First-principles data

[r2SCAN] InN6ScW2 (space group Pm), -3% equibiaxial strain in (100): lowest optical phonon at the zone centre (negative if imaginary) = 60.51 cm⁻¹
[PET-OMat-S (machine-learned potential)] OPdRb2Se (space group Imm2): volume = 25 Å³ per atom
[PBEsol+DMFT] CuS (space group P42/mmc): largest lasting moment of a d shell in the paramagnet = 0.013 μB, largest instantaneous moment of a d shell = 0.384 μB, mass enhancement of the quasiparticles = 1.005
[r2SCAN] B2BaGeO6 (space group R-3): lattice constant a = 4.852 Å, lattice constant c = 17.27 Å, density = 4.636 g/cm³, mean distance to the nearest neighbour = 1.560 Å, shortest distance from B to its first shell of neighbours = 1.376 Å, longest distance from B to its first shell of neighbours = 1.376 Å
[HSE06] Ag3KSe4Zr (space group P-43m), [110] axis strained uniaxially by -0.8%: calculated smallest direct gap = 2.817 eV, energy relative to the unstrained cell = 0.066 meV/atom, uniaxial stress, positive in tension = -0.088 GPa
[r2SCAN] HgPb3S3Se (space group R3m): calculated smallest direct gap = 0.859 eV
[PBEsol] CsCl3 (space group R-3m): mean electronic relative permittivity = 3.412, long-wavelength refractive index (mean over directions) = 1.847, birefringence (extraordinary less ordinary index) = 0.643
[vdW-DF-C09] Ag2FeSnS4 (space group Fmm2): net moment = 0.0 μB per atom
[HSE12+SOC] NiAuAl2 (space group P3m1): density of states within about 0.2 eV of the Fermi level = 0.289 states/eV per atom, mean Fermi velocity = 9.130 10⁵ m/s
[PBEsol] AgCdNaO4Pb (space group I-4): density of states within about 0.4 eV of the Fermi level = 0.519 states/eV per atom, shear modulus (Hill average) = 6.56 GPa, Young's modulus (Hill average) = 19.11 GPa, highest zone-centre vibration of the computed cell = 512.9 cm⁻¹, energy of mixing from Ag2CdPbO4 and Na2CdPbO4 in the I-42m structure = -2.522 meV/atom, Poisson's ratio (Hill average) = 0.456
[r2SCAN] MgSr4Te5 (space group R-3m): density = 4.769 g/cm³, mean distance to the nearest neighbour = 3.256 Å, lattice constant a = 4.630 Å, lattice constant c = 56.98 Å, mean distance from the Sr site to its 6 nearest neighbours = 3.328 Å
[HSE06] Li8Po3Te (space group Pm-3m): energy of formation = -1.0 eV per atom